Computed values

Ce2Tc2Ge2C [C2/m] / DFT (r2SCAN) / Tc–C nearest-neighbor distance: 1.92 Å / Tc–Ge nearest-neighbor distance: 2.50 Å / Ce–C nearest-neighbor distance: 2.73 Å
Ca3Mg4Zn4 [Immm] / DFT (r2SCAN) / NN Zn–Zn separation: 2.66 Å / Mg–Zn nearest-neighbor distance: 2.78 Å / Ca–Zn nearest-neighbor distance: 3.16 Å
TlAuI3 [C2/m] / r²SCAN+rVV10 / Au–I nearest-neighbor distance: 2.60 Å / Tl–I nearest-neighbor distance: 3.45 Å
Ca3Ir2Ge3 [Cmcm] / DFT (r2SCAN) / Ir–Ge nearest-neighbor distance: 2.46 Å / Ca–Ge nearest-neighbor distance: 3.02 Å / Ca–Ir nearest-neighbor distance: 3.08 Å